DFT results

compound	system	functional	remark	result
amorphous HfO2 with 6.7 OH per nm²	Cl atom (in Cl2Hf; bonded to Hf, and to Hf of the surface) of the adsorbed product of the step O-H* + O-HfCl3* → (O)2HfCl2* + HCl (earlier: HfCl4 binds at O-H and loses Cl as HCl), coverage 0.84 per nm²	r2SCAN+rVV10	one small patch, and a learned potential made the glass; the product may have lower forms	d(Cl–Hf) 2.57 Å; Cl(adsorbate)-Hf(surface) bond distance 2.71 Å; height above the topmost non-hydrogen atom of the adsorbate-free surface -0.6 Å
clean Co(0001) surface	Cl atom (bonded to Hf, and to 3 Co of the surface; one of 2 alike) of intact adsorbed HfCp2Cl2, coverage 1.19 per nm²	r2SCAN+rVV10	-	d(Cl–Hf) 2.65 Å; distance from Cl to the nearest surface Co atom 2.40 Å; max. Cl-Co bond length (adsorbate-substrate) 2.56 Å; height above the topmost non-hydrogen atom of the adsorbate-free surface 2.1 Å